Calculations on tetragonal Ca2Sb in I4/mmm, tetragonal (T = 300 K) with r²SCAN+rVV10 yield a phonon frequency at 50% of cumulative κ_lat (grain size 100 nm) of 76 1/cm and a phonon frequency at 90% of cumulative κ_lat (grain size 100 nm) of 182 1/cm. Calculations on orthorhombic Ba2MnS3 in Pnma, orthorhombic (T = 600 K) with r²SCAN+rVV10 yield a phonon frequency at 50% of cumulative κ_lat (grain size 100 nm) of 45 1/cm and a phonon frequency at 90% of cumulative κ_lat (grain size 100 nm) of 112 1/cm. With r²SCAN+rVV10, we obtain for PdGeSe3 in C2/m (at 600 K) a phonon frequency at 50% of cumulative κ_lat (grain size 100 nm) of 58 1/cm and a phonon frequency at 90% of cumulative κ_lat (grain size 100 nm) of 115 1/cm. With r²SCAN, we obtain for monoclinic SrZnB2O5 in C2, monoclinic (T = 300 K) a phonon frequency at 50% of cumulative κ_lat (grain size 100 nm) of 57 1/cm and a phonon frequency at 90% of cumulative κ_lat (grain size 100 nm) of 152 1/cm. With r²SCAN, we obtain for AgHfSi2O7 in C2 (at 300 K) a phonon frequency at 50% of cumulative κ_lat (grain size 100 nm) of 85 1/cm and a phonon frequency at 90% of cumulative κ_lat (grain size 100 nm) of 306 1/cm. Calculations on tetragonal Ba4SnSb4 in P4_2/nmc, tetragonal (T = 600 K) with r²SCAN+rVV10 yield a phonon frequency at 50% of cumulative κ_lat (grain size 100 nm) of 30 1/cm and a phonon frequency at 90% of cumulative κ_lat (grain size 100 nm) of 72 1/cm. With r²SCAN, we obtain for orthorhombic FeAsP in Pmn2_1, orthorhombic (T = 300 K) a phonon frequency at 50% of cumulative κ_lat (grain size 100 nm) of 162 1/cm and a phonon frequency at 90% of cumulative κ_lat (grain size 100 nm) of 300 1/cm. Calculations on rhombohedral Sr4HfO6 in R-3c, rhombohedral (T = 300 K) with r²SCAN yield a phonon frequency at 50% of cumulative κ_lat (grain size 100 nm) of 68 1/cm and a phonon frequency at 90% of cumulative κ_lat (grain size 100 nm) of 242 1/cm. Calculations on Ba2ScO3F in I4mm (at 300 K) with r²SCAN yield a phonon frequency at 50% of cumulative κ_lat (grain size 100 nm) of 76 1/cm and a phonon frequency at 90% of cumulative κ_lat (grain size 100 nm) of 348 1/cm. With r²SCAN, we obtain for monoclinic Ca3Si2As4 in C2/c, monoclinic (T = 300 K) a phonon frequency at 50% of cumulative κ_lat (grain size 100 nm) of 71 1/cm and a phonon frequency at 90% of cumulative κ_lat (grain size 100 nm) of 135 1/cm. Calculations on orthorhombic BaCaSnSb2 in Cmc2_1, orthorhombic (T = 300 K) with r²SCAN+rVV10 yield a phonon frequency at 50% of cumulative κ_lat (grain size 100 nm) of 31 1/cm and a phonon frequency at 90% of cumulative κ_lat (grain size 100 nm) of 81 1/cm. With r²SCAN, we obtain for monoclinic Ag3(AsO4)2 in P2_1/c, monoclinic (T = 300 K) a phonon frequency at 50% of cumulative κ_lat (grain size 100 nm) of 51 1/cm and a phonon frequency at 90% of cumulative κ_lat (grain size 100 nm) of 172 1/cm.